Calculated properties

crystal; space group; case; theory; remark; result
clean (-111)-oriented monoclinic HfO2 surface; -; "surface O atom (bonded to 2 Hf, and to Zr of the adsorbate; level with the adsorbate-free surface's top heavy atom) beside the adsorbed product of the step Zr(NMe2)4 → Zr(NMe2)3* + NMe2*, coverage 0.76 per nm²"; r²SCAN on r²SCAN+rVV10 geometries; the product may have lower forms; "net Bader charge of the oxygen atom in the ground state -1.26 e; net Bader charge of the core-ionized oxygen atom, core-hole charge included -0.78 e"
low-density a-InGaZnO4 (ρ = 5.53 g/cm³); -; O atom (neighbours Ga at 1.96 Å (which has 4 O), In at 2.21 Å (5 O), In at 2.21 Å (5 O), In at 2.23 Å (6 O)), defect-free, quenched sample 8, 1 eV broadening, energy scale calibrated to ZnO's measured peak; r²SCAN with a full core hole; "not checked against measurements; a learned potential made the glass"; "σ_peak (O K-edge absorption, 1st of 3 peaks) 1.19 Mb; O K-edge absorption cross section at the 2nd of 3 peaks 0.80 Mb; σ_peak (O K-edge XAS, peak 3 of 3) 0.40 Mb"
gaseous Mo(NtBu)2Cl; -; name: bis(tert-butylimido)chloromolybdenum; G0W0@ωB97X-D3(BJ)//ωB97X-D3(BJ); not checked against measurements; binding energy of occupied level 19, counted from the highest, with levels of like energy grouped 26.8 eV
cubic Al3InAs4; P-43m, No. 215; strontium substitutional on indium, an ordered alloy; r2SCAN meta-GGA; this charge state isn't settled; Q_Bader(Sr), q = +1 1.42 e